Relaxed structures from a DFT study of randomly placed Si atoms on Al sites in IrAl (Pm-3m); 11.8 per 100 lattice sites, or 24% of the Al sites

They can include metastable forms, forms that only their symmetry keeps from distorting, and reference structures, such as a clean host or a free molecule. Many lattices were held, and may come from another functional. Learned potentials proposed many of the starting structures, and made any amorphous part.

A periodic cell (81 Al, 106 Ir and 25 Si atoms), relaxed in PBEsol with the lattice free:
212
Lattice="-0.0037 -11.5159 5.7602 3.2358 -5.757 -11.5203 16.1343 2.8779 2.8694" pbc="T T T"
Al 4.83 -7.235 -10.21
Al 11.306 -4.316 -10.028
Ir 3.207 -8.644 -8.656
Ir 9.762 -5.777 -8.659
Ir 12.925 -5.775 -8.665
Ir 6.327 -8.621 -8.644
Ir 6.311 -5.783 -8.614
Ir 3.239 -5.74 -8.62
Al 4.807 -10.164 -7.285
Al 8.05 -7.24 -7.275
Al 8.055 -4.327 -7.306
Al 4.856 -12.979 -7.216
Al 8.04 -10.068 -7.186
Si 11.343 -10.047 -7.185
Si 4.806 -7.216 -7.236
Al 14.535 -7.195 -7.236
Al 11.305 -4.354 -7.155
Al 4.862 -4.279 -7.181
Al 14.544 -4.304 -7.182
Al 17.733 -4.262 -7.186
Al 11.328 -7.148 -7.112
Ir 6.515 -14.389 -5.753
Ir 3.171 -11.499 -5.76
Ir 9.853 -11.497 -5.753
Ir 13.017 -8.67 -5.759
Ir 3.207 -8.648 -5.778
Ir 6.292 -8.609 -5.777
Ir 9.664 -8.632 -5.785
Ir 3.367 -5.79 -5.778
Ir 9.502 -5.779 -5.76
Ir 13.007 -5.752 -5.763
Ir 16.272 -5.803 -5.754
Ir 3.029 -14.325 -5.728
Ir 6.365 -11.478 -5.743
Ir 12.905 -11.502 -5.745
Ir 16.126 -8.648 -5.736
Ir 19.092 -8.599 -5.739
Ir 6.49 -5.755 -5.703
Ir 3.076 -2.986 -5.703
Ir 6.542 -2.893 -5.748
Ir 9.621 -2.887 -5.726
Ir 12.868 -2.87 -5.733
Ir 16.183 -2.847 -5.704
Al 4.833 -15.829 -4.39
Al 4.821 -13.013 -4.406
Si 17.72 -10.146 -4.385
Si 8.053 -7.308 -4.383
Si 4.885 -4.309 -4.411
Al 17.794 -4.306 -4.351
Si 17.795 -1.439 -4.365
Al 8.081 -15.817 -4.295
Al 14.524 -12.999 -4.326
Al 8.067 -12.92 -4.317
Si 11.351 -12.948 -4.313
Al 8.099 -10.168 -4.336
Si 4.808 -10.08 -4.345
Si 14.499 -10.065 -4.296
Al 11.323 -9.981 -4.339
Al 4.836 -7.178 -4.271
Al 11.331 -7.171 -4.338
Al 14.558 -7.159 -4.294
Si 17.749 -7.151 -4.281
Al 11.279 -4.408 -4.347
Si 8.085 -4.332 -4.345
Al 14.557 -4.25 -4.268
Si 11.279 -1.463 -4.311
Al 14.513 -1.427 -4.314
Si 1.579 -4.183 -4.154
Ir 9.52 -5.784 -2.959
Ir 3.093 -5.748 -2.957
Ir 6.592 -2.876 -2.954
Ir 6.361 -14.362 -2.858
Ir 9.753 -14.374 -2.897
Ir 12.909 -14.374 -2.886
Ir 16.118 -14.399 -2.881
Ir 3.257 -11.528 -2.91
Ir 6.259 -11.497 -2.893
Ir 9.899 -11.508 -2.879
Ir 12.932 -11.489 -2.892
Ir 16.068 -11.457 -2.885
Ir 12.953 -8.662 -2.888
Ir 16.321 -8.668 -2.933
Ir 3.254 -8.642 -2.932
Ir 6.5 -8.609 -2.95
Ir 9.649 -8.638 -2.919
Ir 12.948 -5.753 -2.89
Ir 6.382 -5.67 -2.889
Ir 16.242 -5.735 -2.877
Ir 3.562 -2.973 -2.865
Ir 9.62 -2.882 -2.931
Ir 12.738 -2.866 -2.9
Ir 3.24 -14.366 -2.822
Ir 16.471 -2.837 -2.81
Al 8.11 -12.929 -1.559
Al 14.508 -1.487 -1.564
Al 17.737 -12.984 -1.474
Al 8.059 -10.124 -1.513
Si 11.314 -10.035 -1.471
Al 4.841 -7.227 -1.452
Al 11.291 -7.151 -1.502
Al 14.522 -4.288 -1.482
Si 4.849 -12.963 -1.428
Al 11.309 -13.019 -1.425
Al 14.508 -12.926 -1.373
Al 1.622 -10.072 -1.411
Al 14.514 -10.085 -1.364
Si 17.751 -10.057 -1.387
Al 4.837 -10.037 -1.405
Al 1.609 -7.168 -1.375
Al 8.055 -7.211 -1.431
Al 14.542 -7.2 -1.435
Al 17.742 -7.196 -1.394
Si 4.887 -4.396 -1.39
Si 17.772 -4.366 -1.398
Al 8.081 -4.337 -1.416
Al 11.262 -4.322 -1.449
Al 1.618 -4.241 -1.368
Al 1.637 -1.473 -1.448
Al 8.066 -1.474 -1.445
Si 4.901 -1.376 -1.441
Al 11.265 -1.422 -1.36
Ir 9.736 -8.673 -0.065
Ir 3.409 -2.874 -0.054
Ir 6.388 -2.864 -0.053
Ir 3.311 -11.587 -0.029
Ir 6.515 -11.574 -0.022
Ir 9.695 -11.564 0.004
Ir 12.727 -11.517 0
Ir 16.31 -11.508 0.001
Ir 6.477 -8.65 -0.022
Ir 12.827 -8.66 -0.038
Ir 16.179 -8.653 -0.029
Ir 3.216 -8.646 -0.007
Ir 9.69 -5.759 -0.03
Ir 12.901 -5.756 -0.015
Ir 3.307 -5.732 -0.038
Ir 6.428 -5.75 -0.018
Ir 16.174 -5.725 -0.019
Ir 12.978 -2.854 0.003
Ir 16.155 -2.852 0.004
Ir 9.587 -2.845 0.028
Ir 3.339 -0.021 -0.017
Ir 6.474 -0.013 -0.015
Ir 9.512 0.013 -0.023
Ir 13.077 0.004 0.045
Ir 16.072 -0.013 0
Al 4.883 -12.967 1.388
Si 8.07 -12.907 1.398
Al 4.87 -10.074 1.437
Al 8.093 -10.054 1.37
Al 14.498 -10.11 1.417
Al 8.091 -7.204 1.41
Al 11.273 -7.189 1.428
Al 14.503 -7.219 1.424
Al 8.064 -4.356 1.396
Al 14.523 -4.377 1.422
Al 1.62 -4.327 1.389
Al 11.294 -4.279 1.413
Si 14.531 -1.508 1.361
Al 11.303 -1.431 1.412
Al 11.26 1.406 1.398
Si 14.477 1.522 1.434
Al 1.61 -12.913 1.5
Al 1.623 -10.091 1.471
Al 11.252 -10.055 1.479
Al 17.746 -10.022 1.489
Al 1.6 -7.171 1.468
Al 4.871 -7.21 1.457
Al 4.867 -4.295 1.53
Al 4.823 -1.434 1.528
Si 8.072 -1.43 1.462
Ir 15.864 -0.011 2.828
Ir 3.324 -11.586 2.886
Ir 9.622 -11.552 2.855
Ir 6.521 -11.534 2.885
Ir 12.816 -11.544 2.867
Ir 16.193 -11.548 2.868
Ir 3.254 -8.654 2.876
Ir 6.527 -8.662 2.889
Ir 9.627 -8.676 2.895
Ir 12.868 -8.646 2.87
Ir 16.125 -8.634 2.873
Ir 3.261 -5.767 2.868
Ir 12.863 -5.76 2.875
Ir 16.144 -5.751 2.891
Ir 6.528 -5.73 2.904
Ir 9.653 -5.74 2.886
Ir 6.604 -2.865 2.874
Ir 9.594 -2.881 2.887
Ir 13.01 -2.826 2.868
Ir 16.054 -2.832 2.897
Ir 12.933 0.006 2.874
Al 14.514 -10.087 4.237
Al 1.629 -10.097 4.322
Si 8.048 -10.073 4.308
Al 4.862 -10.024 4.321
Al 4.876 -7.162 4.346
Al 8.091 -7.184 4.286
Al 11.265 -7.222 4.318
Al 14.494 -7.201 4.301
Al 14.481 -4.388 4.281
Al 11.318 -4.298 4.255
Si 14.468 -1.436 4.3
Al 11.297 -10.104 4.365
Ir 12.92 -8.654 5.77
Ir 16.061 -8.655 5.776
Ir 6.552 -8.622 5.77
Ir 9.577 -8.641 5.759
Ir 12.827 -5.721 5.803
Ir 16.103 -5.734 5.793
Al 14.465 -7.186 7.181
Ir 16.084 -8.643 8.611

A periodic cell (81 Al, 106 Ir and 25 Si atoms), relaxed in PBEsol with the lattice free:
212
Lattice="-2.8819 11.5039 6.4746 2.8683 -5.7502 12.941 14.3631 2.8688 -0.0081" pbc="T T T"
Ir 14.369 2.869 0.096
Al 4.336 1.435 1.596
Al 7.137 1.439 1.603
Si 1.442 1.469 1.606
Si 10 1.484 1.608
Al 7.151 4.348 1.59
Al 10.028 4.377 1.611
Al 12.897 4.387 1.607
Ir 2.846 0.021 3.147
Ir 11.494 2.817 3.067
Ir 14.367 2.873 3.104
Ir 5.742 -0.016 3.243
Ir 8.634 2.846 3.166
Ir 2.825 2.873 3.188
Ir 5.735 2.871 3.208
Ir 8.607 5.743 3.249
Ir 0.012 2.907 3.314
Ir -0.033 5.761 3.317
Ir 5.712 5.765 3.341
Ir 11.503 5.757 3.288
Ir 2.867 5.739 3.444
Al 4.3 1.412 4.847
Al 12.914 4.211 4.802
Al 7.188 4.282 4.84
Al 10.061 4.267 4.849
Si 12.866 7.127 4.815
Si 4.337 7.221 4.835
Al 9.991 7.197 4.85
Al 1.439 7.259 4.823
Al 7.178 10.071 4.831
Al 9.975 10.091 4.826
Al 1.423 -1.399 4.858
Al 4.293 -1.399 4.853
Al 1.455 1.359 4.878
Al 7.165 1.437 4.856
Al 10.078 1.449 4.852
Al 12.914 1.454 4.851
Al 4.353 4.227 4.865
Si 1.494 4.258 4.856
Al 7.208 7.216 4.875
Si -1.472 7.275 4.853
Ir -0.033 5.723 6.23
Ir 11.512 8.647 6.329
Ir 8.606 -0.003 6.443
Ir -0.006 2.907 6.351
Ir -0.02 8.589 6.41
Ir 2.92 8.554 6.449
Ir 2.881 11.475 6.43
Ir 11.481 0.006 6.473
Ir 14.355 0.013 6.481
Ir 2.87 2.894 6.519
Ir 8.584 2.896 6.507
Ir 14.335 2.909 6.543
Ir 2.869 5.732 6.497
Ir 8.605 5.742 6.507
Ir 5.69 5.777 6.484
Ir 11.543 5.758 6.467
Ir 5.745 8.618 6.528
Ir -0.021 11.515 6.503
Ir 11.472 11.469 6.523
Ir 2.891 0.025 6.649
Ir 5.703 0.004 6.614
Ir 5.709 2.911 6.64
Ir 11.502 2.911 6.576
Ir 8.633 8.69 6.601
Ir 5.809 11.484 6.605
Ir 8.642 11.508 6.683
Si 4.315 -1.498 8.071
Al 1.386 -1.448 8.119
Al 7.244 -1.436 8.111
Al 10.085 -1.436 8.105
Si 4.287 1.433 8.084
Al 7.234 1.393 8.104
Al 10.049 1.413 8.085
Al 12.891 1.376 8.118
Al 1.392 1.51 8.108
Si 4.198 4.31 8.053
Si 7.248 4.304 8.061
Al 10.06 4.336 8.112
Al 1.309 4.353 8.077
Si 12.918 4.371 8.088
Al -1.376 7.111 8.121
Al 1.361 7.154 8.083
Si 4.266 7.234 8.094
Al 7.232 7.183 8.074
Al 10.116 7.173 8.071
Al 12.942 7.24 8.079
Al -1.379 10.005 8.078
Al 1.439 10.038 8.081
Si 7.146 10.023 8.124
Si 10.152 9.969 8.102
Al 4.251 10.082 8.097
Si 10.089 12.972 8.067
Ir 5.716 5.692 9.426
Ir 8.606 11.487 9.532
Ir 5.665 2.869 9.575
Ir 14.311 2.915 9.607
Ir 2.887 5.719 9.627
Ir 5.75 8.591 9.627
Ir 5.769 11.485 9.644
Ir 11.438 11.49 9.579
Ir 8.624 -2.88 9.722
Ir 2.902 -2.821 9.681
Ir 5.707 -2.839 9.709
Ir 2.915 0.034 9.697
Ir 5.676 0.005 9.676
Ir 8.565 2.908 9.698
Ir 11.451 2.882 9.726
Ir 8.607 5.772 9.741
Ir -0.002 8.617 9.741
Ir 2.889 8.576 9.679
Ir 8.646 8.644 9.679
Ir 8.633 0.041 9.77
Ir 11.489 -0.005 9.826
Ir 14.349 -0.023 9.757
Ir 2.871 2.897 9.773
Ir 11.507 5.775 9.774
Ir 14.331 5.771 9.766
Ir 11.48 8.608 9.803
Ir 0.012 5.703 9.925
Al 4.309 -4.347 11.295
Si 4.277 -1.504 11.315
Al 7.19 -1.458 11.292
Al 10.026 -1.488 11.336
Si 12.938 -1.462 11.343
Al 15.851 -1.457 11.338
Al 1.386 1.4 11.286
Al 15.762 1.446 11.285
Al 7.137 1.512 11.288
Si 10.036 1.457 11.312
Al 12.969 1.487 11.31
Si 4.316 1.552 11.328
Al 7.108 4.34 11.332
Al 10.008 4.304 11.327
Al 4.397 4.37 11.328
Al 7.082 7.142 11.318
Si 9.975 7.19 11.315
Al 4.288 10.054 11.325
Al 7.165 10.079 11.317
Al 10.028 10.154 11.318
Al 12.904 10.153 11.339
Si 1.524 4.318 11.357
Al 12.936 4.259 11.353
Al 4.325 7.15 11.353
Al 1.467 7.241 11.367
Si 12.929 7.18 11.353
Ir 5.678 0.011 12.703
Ir 2.897 0.003 12.779
Ir 8.607 0.033 12.84
Ir 11.482 -0.006 12.828
Ir 11.481 5.788 12.82
Ir 8.629 8.608 12.826
Ir 11.485 8.599 12.81
Ir 5.7 -2.865 12.938
Ir 8.603 -2.879 12.923
Ir 11.526 -2.892 12.938
Ir 14.346 -0.014 12.863
Ir 11.458 2.845 12.875
Ir -0.005 5.735 12.885
Ir 2.876 5.685 12.945
Ir 8.603 5.758 12.932
Ir 14.382 5.776 12.862
Ir 5.74 8.608 12.935
Ir 2.9 -2.874 12.956
Ir 14.353 -2.898 12.966
Ir 2.861 2.835 12.994
Ir 8.58 2.883 12.955
Ir 2.855 8.638 13.002
Ir -0.003 8.666 13.002
Ir 5.702 2.877 13.061
Ir 14.4 2.904 13.056
Ir 5.743 5.682 13.159
Al 7.158 -1.398 14.539
Al 7.16 1.331 14.532
Al 15.83 1.427 14.547
Al 10.084 4.309 14.514
Al 12.898 4.328 14.533
Al 10.033 10.031 14.541
Al 12.872 10.032 14.549
Al 4.314 -1.374 14.559
Al 4.341 1.314 14.585
Si 1.46 1.398 14.551
Al 10.028 1.4 14.571
Al 12.91 1.421 14.555
Al 1.367 4.325 14.565
Si 4.255 4.297 14.593
Si 7.243 4.289 14.571
Al 1.412 7.156 14.553
Al 4.305 7.227 14.587
Al 10.062 7.241 14.558
Al 12.884 7.211 14.553
Al 7.215 7.265 14.567
Ir 2.853 2.851 16.079
Ir 5.743 2.877 16.089
Ir 11.473 2.876 16.137
Ir 2.88 5.726 16.128
Ir 5.745 5.708 16.129
Ir 8.603 5.722 16.069
Ir 11.489 5.753 16.122
Ir 8.561 2.862 16.168
Ir 14.404 2.882 16.221
Ir 14.397 5.701 16.157
Ir -0.02 5.756 16.164
Ir 8.638 8.636 16.28
Ir 11.463 8.645 16.287
Al 1.414 4.345 17.794
Al 4.301 4.316 17.793
Al 7.206 4.329 17.804
Al 7.199 7.14 17.797
Al 10.063 7.095 17.805
Al 4.295 7.17 17.784
Al 12.918 7.157 17.798

A periodic cell (81 Al, 106 Ir and 25 Si atoms), relaxed in PBEsol with the lattice free:
212
Lattice="0.0009 -6.4627 11.5086 -8.6324 9.6968 5.7554 -11.5091 -9.6962 -2.879" pbc="T T T"
Si -12.883 -8.078 -1.432
Al -10.031 -8.086 -1.39
Ir -14.382 -6.546 -0.063
Ir -11.535 -6.368 -0.059
Ir -11.546 -9.668 -0.018
Ir -8.693 -6.308 -0.012
Ir -8.658 -3.275 0.029
Ir -5.737 -3.173 0.023
Al -10.047 -8.071 1.366
Al -12.934 -8.036 1.41
Al -15.791 -4.866 1.391
Si -10.068 -4.877 1.442
Al -7.115 -4.875 1.394
Al -12.902 -1.605 1.425
Al -10.091 -1.606 1.446
Al -4.296 -1.609 1.438
Al -1.466 -1.609 1.401
Al -13.021 -4.888 1.46
Al -4.333 -4.899 1.454
Al -7.21 -1.65 1.487
Si -4.327 1.618 1.481
Ir -17.307 0.024 2.842
Ir -5.769 0.129 2.843
Ir -2.889 0.096 2.84
Ir -8.667 -9.647 2.891
Ir -11.517 -9.456 2.929
Ir -14.42 -6.548 2.928
Ir -8.663 -6.472 2.876
Ir -5.764 -6.474 2.889
Ir -11.48 -6.412 2.874
Ir -8.645 -3.512 2.926
Ir -11.467 -3.385 2.861
Ir -17.253 -3.314 2.865
Ir -14.397 -3.255 2.871
Ir -5.766 -3.301 2.908
Ir -2.868 -3.235 2.864
Ir -14.375 0.056 2.88
Ir -11.52 0.132 2.892
Ir -8.612 0.104 2.862
Ir -8.596 3.248 2.889
Ir -5.773 3.203 2.879
Al -10.056 -1.618 4.193
Al -12.911 -11.301 4.286
Al -10.111 -11.304 4.283
Si -12.967 -8.05 4.327
Si -9.988 -8.071 4.324
Al -7.167 -8.098 4.332
Si -7.115 -4.868 4.328
Al -4.247 -4.891 4.321
Si -15.788 -4.792 4.312
Al -12.96 -4.834 4.338
Al -18.747 -1.644 4.291
Al -15.83 -1.59 4.28
Al -12.927 -1.625 4.253
Al -7.189 -1.627 4.255
Al -4.321 -1.586 4.294
Al -1.422 -1.583 4.332
Al -15.893 1.599 4.324
Si -12.949 1.595 4.325
Al -4.351 1.627 4.342
Si -10.122 4.815 4.281
Si -7.121 4.857 4.298
Si -10.156 -4.821 4.422
Al -10.001 1.606 4.364
Al -7.232 1.613 4.415
Al -13.011 4.836 4.38
Ir -11.495 -12.987 5.734
Ir -11.525 -9.594 5.74
Ir -8.663 -9.608 5.744
Ir -14.387 -9.525 5.719
Ir -11.494 -6.583 5.678
Ir -14.4 -6.49 5.702
Ir -5.776 -6.436 5.744
Ir -8.65 -6.327 5.678
Ir -8.636 -3.279 5.749
Ir -5.755 -3.291 5.747
Ir -14.398 -3.218 5.728
Ir -11.464 -3.139 5.749
Ir -14.379 0.015 5.727
Ir -11.499 0 5.745
Ir -14.383 3.102 5.733
Ir -11.51 3.177 5.734
Ir -8.672 3.47 5.726
Ir -17.27 -3.296 5.761
Ir -2.865 -3.165 5.751
Ir -8.644 -0.191 5.783
Ir -17.289 -0.093 5.75
Ir -5.74 0.018 5.775
Ir -2.871 0.104 5.775
Ir -5.755 3.314 5.772
Ir -11.442 6.265 5.775
Ir -8.639 6.388 5.752
Al -12.966 -11.305 7.099
Al -10.08 -11.291 7.092
Al -4.296 -4.868 7.146
Al -12.92 -4.818 7.131
Al -9.998 1.589 7.131
Al -7.181 -8.082 7.199
Al -4.327 -8.088 7.233
Al -15.834 -8.037 7.249
Al -1.516 -4.88 7.157
Al -15.774 -4.825 7.19
Al -10.056 -4.836 7.234
Al -18.76 -1.603 7.238
Al -15.854 -1.632 7.209
Al -12.983 -1.59 7.178
Si -10.073 -1.624 7.182
Al -7.111 -1.643 7.162
Al -4.276 -1.615 7.204
Al -15.863 1.595 7.174
Al -12.943 1.566 7.22
Al -7.247 1.619 7.172
Si -4.411 1.594 7.2
Al -7.189 4.876 7.209
Al -12.934 -8.061 7.288
Al -10.096 -8.084 7.266
Al -7.195 -4.834 7.25
Si -10.107 4.834 7.288
Ir -11.529 -16.028 8.621
Ir -11.512 -12.914 8.646
Ir -8.673 -12.893 8.632
Ir -5.734 -9.755 8.625
Ir -14.381 -9.729 8.637
Ir -8.635 -6.519 8.623
Ir -14.366 -6.387 8.631
Ir -17.308 -6.324 8.609
Ir -11.527 -6.34 8.637
Ir -17.292 -3.302 8.638
Ir -11.49 -3.169 8.617
Ir -8.612 -3.084 8.64
Ir -14.405 -0.014 8.632
Ir -11.447 -0.014 8.634
Ir -5.747 0.018 8.63
Ir -11.447 3.13 8.623
Ir -8.629 3.266 8.633
Ir -5.722 3.291 8.594
Ir -8.648 6.385 8.647
Ir -11.528 -9.869 8.673
Ir -8.655 -9.744 8.653
Ir -2.879 -6.47 8.661
Ir -5.727 -6.44 8.654
Ir -2.91 -3.287 8.652
Ir -14.353 -3.249 8.652
Ir -5.758 -3.199 8.709
Ir -8.618 -0.052 8.654
Si -10.025 -11.299 10.009
Al -7.238 -4.889 10.027
Si -4.332 -4.855 9.989
Al -1.443 -4.804 10.034
Al -12.957 -1.57 10.045
Si -7.203 4.841 10.025
Si -13.041 -11.293 10.06
Al -7.139 -11.303 10.083
Al -12.91 -8.077 10.081
Al -10.118 -8.078 10.093
Al -7.183 -8.089 10.084
Al -4.268 -8.111 10.112
Al -15.818 -8.045 10.065
Si -18.714 -4.869 10.069
Al -15.798 -4.83 10.078
Si -12.936 -4.811 10.061
Al -10.014 -4.809 10.056
Al -15.886 -1.626 10.074
Al -10.071 -1.614 10.116
Si -7.162 -1.592 10.082
Al -4.282 -1.586 10.06
Al -12.991 1.567 10.087
Si -10.042 1.581 10.055
Al -7.151 1.647 10.057
Al -10.143 4.832 10.108
Ir -11.487 -9.892 11.501
Ir -14.362 -9.711 11.49
Ir -8.619 -6.473 11.531
Ir -17.292 -6.392 11.495
Ir -14.364 -6.409 11.479
Ir -11.516 -6.359 11.478
Ir -5.736 -6.376 11.526
Ir -2.91 -6.22 11.524
Ir -17.315 -3.364 11.515
Ir -5.715 -3.431 11.548
Ir -14.358 -3.198 11.516
Ir -11.534 -3.195 11.503
Ir -8.549 -3.215 11.504
Ir -2.86 -3.232 11.538
Ir -14.387 -0.072 11.548
Ir -11.511 -0.024 11.541
Ir -5.78 -0.029 11.473
Ir -8.639 0.085 11.486
Ir -11.482 3.062 11.488
Ir -8.631 3.207 11.487
Ir -8.584 6.27 11.507
Al -15.822 -8.056 12.933
Si -7.255 -4.861 12.936
Al -12.954 -4.836 12.934
Al -10.079 -4.799 12.936
Al -15.877 -1.631 12.931
Al -10.026 -1.63 12.904
Al -7.157 -1.604 12.913
Al -4.356 -1.608 12.929
Si -18.694 -4.824 13.008
Al -15.803 -4.844 12.956
Si -12.966 -1.618 12.96
Al -7.187 1.611 12.977
Al -10.037 1.588 13.055
Ir -14.36 -3.25 14.391
Ir -11.519 -3.166 14.395
Ir -8.628 -0.179 14.448
Ir -11.5 -0.118 14.409
Ir -5.761 -0.006 14.392
Ir -8.593 3.37 14.382
Al -7.237 1.614 15.817
Al -10.07 1.632 15.869
